Computed values

We ran bond-order (force field) on wurtzite GaAs (shear strain of +2.25% between the [0001] and [112̄0] directions) and found that its lowest optical phonon at the zone centre (negative if imaginary) is 93.26 cm⁻¹.

We ran DFT-r2SCAN on orthorhombic Ti₂Mg₂SrO₇ (Imm2, no. 44) (uniaxial strain ε = -2% along [100]) and found that its lowest optical phonon at the zone centre (negative if imaginary) is 79.12 cm⁻¹, its mean electronic relative permittivity is 4.525 and its long-wavelength refractive index (mean over directions) is 2.127.

We ran DFT-HSE06 on orthorhombic AlCu₂Sr₂ (Immm, no. 71) and found that its lowest optical phonon at the zone centre (negative if imaginary) is 89.80 cm⁻¹.

We ran DFT-r2SCAN on orthorhombic Al₃GaInP₅ (Imm2, no. 44) ((001) biaxial strain, ε = +0.5%) and found that its lowest optical phonon at the zone centre (negative if imaginary) is 68.94 cm⁻¹, its mean electronic relative permittivity is 8.150 and its long-wavelength refractive index (mean over directions) is 2.855.

When GeSi8C (R3m) (at 4 GPa) is calculated with DFT-r2SCAN, the lowest optical phonon at the zone centre (negative if imaginary) is 73.16 cm⁻¹.

We ran DFT-r2SCAN on orthorhombic PtPdW (Cmcm, no. 63) and found that its lowest optical phonon at the zone centre (negative if imaginary) is 81.76 cm⁻¹.

We ran HSEsol on orthorhombic NiV₂ (Fmmm, no. 69) and found that its lowest optical phonon at the zone centre (negative if imaginary) is 135.2 cm⁻¹.

When rhombohedral VSe₂ (R3m, no. 160) is calculated with HSE06+D3(BJ), the lowest optical phonon at the zone centre (negative if imaginary) is 143.9 cm⁻¹.

When RbClF (I4/mmm) (on the lattice of CsClF) is calculated with DFT-PBEsol, the lowest optical phonon at the zone centre (negative if imaginary) is 42.28 cm⁻¹, the mean electronic relative permittivity is 2.494, the long-wavelength refractive index (mean over directions) is 1.579 and the birefringence (extraordinary less ordinary index) is 0.438.

When tetragonal GaRh₂CaSi (I4mm, no. 107) is calculated with DFT-r2SCAN, the lowest optical phonon at the zone centre (negative if imaginary) is 155.8 cm⁻¹.

We ran HSE03 on L10 FeNi ((110) biaxial strain, ε = +1.5%) and found that its lowest optical phonon at the zone centre (negative if imaginary) is 196.9 cm⁻¹.

We ran DFT-HSE06 on ZrSiP2 (Pm) and found that its lowest optical phonon at the zone centre (negative if imaginary) is 129.8 cm⁻¹.

When trigonal Mo₂TiSiC₄ (P3m1, no. 156) is calculated with DFT-HSE06, the lowest optical phonon at the zone centre (negative if imaginary) is 117.3 cm⁻¹.

When 4H-ZnS (uniaxial strain ε = +1% along [112̄0]) is calculated with DFT-PBEsol, the lowest optical phonon at the zone centre (negative if imaginary) is 55.07 cm⁻¹, the mean electronic relative permittivity is 6.063 and the long-wavelength refractive index (mean over directions) is 2.462. In the lab, unstrained ZnS (phase not stated) shows an electronic permittivity of 5.2 and a refractive index of 2.3 (at 1000 nm).

We ran HSE06+D3(BJ) on tetragonal CeNI (P4/nmm, no. 129) and found that its lowest optical phonon at the zone centre (negative if imaginary) is 69.56 cm⁻¹.

When rhombohedral MnRu₃La₂ (R3̄m, no. 166) is calculated with SevenNet-l3i5 (machine-learned potential), the lowest optical phonon at the zone centre (negative if imaginary) is -93.67 cm⁻¹.

We ran MACE-MPA-0+D3(BJ) (machine-learned potential) on trigonal AlAsSiS (P3m1, no. 156) and found that its lowest optical phonon at the zone centre (negative if imaginary) is 76.51 cm⁻¹.

When IrPdCuGa (F-43m) is calculated with PET-OMAD-S (machine-learned potential), the lowest optical phonon at the zone centre (negative if imaginary) is 144.6 cm⁻¹.

We ran DFT-PBEsol on VRh2Pt (P4/mmm) and found that its lowest optical phonon at the zone centre (negative if imaginary) is 107.8 cm⁻¹, its resistivity from phonons at 300 K (in the basal plane) is 17.94 μΩ cm, its resistivity from phonons at 300 K (along c) is 19.62 μΩ cm, its electron-phonon coupling constant λ is 0.392 and its electrons' mean free path at 300 K is 5.482 nm.

We ran DFT-PBEsol on orthorhombic OsSb₄ (C222₁, no. 20) and found that its lowest optical phonon at the zone centre (negative if imaginary) is 61.99 cm⁻¹.

We ran DFT (LDA) on rhombohedral P (R3̄m, no. 166) (external pressure of 4 GPa) and found that its lowest optical phonon at the zone centre (negative if imaginary) is 90.52 cm⁻¹.

We ran MACE-MPA-0 (machine-learned potential) on orthorhombic Mn₃HgSTe₃ (Amm2, no. 38) (using the HgZn₃STe₃ cell parameters) and found that its lowest optical phonon at the zone centre (negative if imaginary) is 15.22 cm⁻¹.

When PbGe2Si5 (Pmm2) is calculated with DFT-r2SCAN, the lowest optical phonon at the zone centre (negative if imaginary) is 55.04 cm⁻¹.

When tetragonal PdHf₂ (I4/mmm, no. 139) is calculated with DFT-HSE06, the lowest optical phonon at the zone centre (negative if imaginary) is 109.2 cm⁻¹.

We ran rVV10 on trigonal SnHf₂Se₄Te₂ (P3m1, no. 156) (using the Hf₂TiSe₄Te₂ cell parameters) and found that its lowest optical phonon at the zone centre (negative if imaginary) is 17.07 cm⁻¹.

We ran DFT-r2SCAN on orthorhombic AgPtCa₆ (Amm2, no. 38) and found that its lowest optical phonon at the zone centre (negative if imaginary) is 56.80 cm⁻¹.

We ran PBE0 on Sc3In2Al2N7 (R-3m) and found that its lowest optical phonon at the zone centre (negative if imaginary) is 77.09 cm⁻¹.

We ran DFT-r2SCAN on tetragonal Zn₃BeO₄ (I4̄2m, no. 121) (external pressure of 5 GPa) and found that its lowest optical phonon at the zone centre (negative if imaginary) is 141.6 cm⁻¹.

When hexagonal BaO (P6₃/mmc, no. 194) is calculated with DFT-HSE06, the lowest optical phonon at the zone centre (negative if imaginary) is 82.29 cm⁻¹.

When tetragonal Zn₃Mg₂O₅ (I4̄m2, no. 119) (external pressure of 1.5 GPa) is calculated with DFT-PBEsol, the lowest optical phonon at the zone centre (negative if imaginary) is 75.06 cm⁻¹, the mean lattice thermal conductivity at 300 K is 27.48 W/(m K), the lattice thermal conductivity across the c axis at 300 K is 32.12 W/(m K) and the mean lattice thermal conductivity at 300 K with a single isotope of each element is 29.49 W/(m K).

When Cu3Au-type Ir₃Sc is calculated with DFT-HSE06, the lowest optical phonon at the zone centre (negative if imaginary) is 126.0 cm⁻¹.

We ran DFT-r2SCAN on tetragonal In₃BN₂P₂ (P4̄m2, no. 115) ((001) biaxial strain, ε = +1.5%) and found that its lowest optical phonon at the zone centre (negative if imaginary) is 75.08 cm⁻¹.